Computed values

trigonal praseodymium aluminum silicide PrAl2Si2 (P-3m1, trigonal), (10-11) surface plane, 6.4 Å thick layer by DFT (PBEsol) -> surface energy γ 0.92 J/m2